We ran WC on Zr2InC MAX phase (-3% uniaxial strain along [0001]) and found that its DOS within ~0.2 eV of E_F is 0.309 states/eV per atom.